Computed values

Calculations on AsHPd<sub>2</sub>Sr [#63] with r²SCAN yield a cell volume per atom of 17 Å³/atom.